DFT results

Mo_W (next to 8 V and 6 W) in intermetallic TaV₂W₃ (P4/mmm, #123) (1 in 12) was studied in r²SCAN-L, where its density of states within about 0.4 eV of the Fermi energy equals 0.854 states/eV per atom.
As substituting for Se (next to 4 Zn) in HgZn2SeTe2 (P3m1) (1 in 6) was studied in DFT-r2SCAN, where its substitution energy equals 1.73 eV.
Y3TaO7 (C2221) was studied in DFT-r2SCAN, where its incompressibility equals 147 GPa.
Within r²SCAN+SOC, Ge substituting for Sn in HfTaSn2S8 (C2/m) (1 in 4) is found to have a density of states within about 0.4 eV of the Fermi energy of 0.225 states/eV per atom.
Within GAM, As_Se in MnNi₃Se₄ (manganese nickel selenide) (P4̄3m, #215) (1 in 16) (remark: doubtful: the average over energy may be far from the value at the Fermi level itself, and can even change the other way) is found to have a density of states within about 0.4 eV of the Fermi energy of 0.737 states/eV per atom.
Within HISS, the intermetallic Co₄ZnGa₃ (112̄0) surface (R3̄m, #166) (6.0 Å film) (remark: doubtful: it includes the strain energy of another functional's geometry) is found to have a surface energy γ of -0.18 J m⁻².
Pt_Pd (site 3 of 7) in intermetallic Fe₃Pd₁₃ (Amm2, #38) (1 in 26) was studied in DFT-r2SCAN, where its lattice constant a equals 7.696 Å, its unit cell dimension b equals 7.668 Å, its unit-cell edge length c equals 7.902 Å, its mean dopant–neighbour distance over the 12 closest atoms equals 2.758 Å and its relative variation of the volume per atom equals 0.077 %.
Within DFT-HSE06, InBi₃Te₄ (indium bismuth telluride) (I4/mmm, #139) (remark: doubtful) is found to have a density of states within about 0.4 eV of the Fermi energy of 0.437 states/eV per atom.
Within DFT-r2SCAN, ZnLuGaSeTe₃ (P1, #1) is found to have a volume of 32.4 Å³ per atom.
BaAu₂SnSb (barium gold tin antimonide) (I4̄m2, #119) was studied in PET-OMAD-S (machine-learned potential), where its C44 equals 24.48 GPa, its ν (Hill average) equals 0.358, its polycrystalline longitudinal elastic wave velocity vl equals 3.103 km s⁻¹, its polycrystalline shear wave velocity equals 1.458 km s⁻¹ and its Debye temperature ΘD from the average sound velocity equals 165.1 K.
Within DFT-HSE06, NaCaP (sodium calcium phosphide) (F4̄3m, #216) is found to have a volume of 25.8 Å³ per atom.
Within vdW-DF3-opt1, the (110) surface of Ti3V2N4 (C2/m) (11.1 Å film) is found to have a theoretical bandgap energy of 0.00 eV.
A (001) slab of GaSb (gallium antimonide) (P4₂/mnm, #136) (6.5 Å film) was studied in DFT-HSE06, where its theoretical smallest direct gap equals 0.828 eV. In experiments on bulk GaSb (zinc-blende, F-43m), the band gap is 0.68 eV (direct).
the intermetallic Au₃Ag (0001) surface (P6₃/mmc, #194) (4.8 Å film) was studied in DFT-r2SCAN, where its surface energy γ equals 0.79 J m⁻².
A (100) slab of TaRuRhGe (tantalum ruthenium rhodium germanide) (I4̄m2, #119) (6.0 Å film) was studied in DFT-r2SCAN, where its surface energy γ equals 2.49 J m⁻².
The (111) surface of Zr6In2N (Fm-3m) (20.6 Å film) was studied in DFT-r2SCAN, where its ⟨dNN⟩ equals 2.461 Å, its film thickness (nucleus to nucleus) equals 18.51 Å and its shortest interatomic distance equals 2.207 Å.